Q: What does MACE-MPA-0+D3(BJ) (machine-learned potential) give for InGaO$_3$ (Cmc2$_1$) (+1.5% uniaxial strain along [100])?
A: The lowest optical phonon at the zone centre (negative if imaginary) is 71.62 cm⁻¹.

Task: estimate the mBEEF result for Hf2Zr2C (P-3m1).
Answer: density of states within about 0.2 eV of the Fermi level 0.625 states/eV per atom

Task: estimate the DFT (PBEsol) result for Mg$_3$Pt$_2$Ag (P4/mmm).
Answer: density of states within about 0.2 eV of the Fermi level 0.260 states/eV per atom, shear modulus (Hill average) 46.38 GPa, Young's modulus (Hill average) 121.2 GPa, elastic constant C11 174.7 GPa, elastic constant C12 61.47 GPa and elastic constant C13 90.38 GPa

Task: estimate the AM05 result for Rb5AuI4 (I4/mmm) (+1.5% biaxial strain in the (001) plane).
Answer: volume 52 Å³ per atom

Q: What does PET-OMAD-S (machine-learned potential) give for Cu$_3$PS$_4$ (P$\bar{4}$3m)?
A: The shear modulus (Hill average) is 33.52 GPa, the Young's modulus (Hill average) is 89.88 GPa, the elastic constant C11 is 121.2 GPa, the elastic constant C12 is 80.32 GPa, the elastic constant C44 is 46.73 GPa and the Poisson's ratio (Hill average) is 0.341.

Task: estimate the DFT (r2SCAN) result for Ba$_2$RuAlO$_6$ (Fm$\bar{3}$m) (+3% shear strain between [110] and [001]) (remark: not the ground state; without LO-TO splitting).
Answer: highest zone-center phonon frequency 724 cm⁻¹

Task: estimate the DFT (PBEsol) result for AlPdBaSi₂ (#107).
Answer: bulk modulus 82 GPa

Task: estimate the DFT (PBEsol) result for TaTi$_3$C$_2$N$_2$ (P$\bar{6}$m2).
Answer: resistivity at 300 K 32 μΩ cm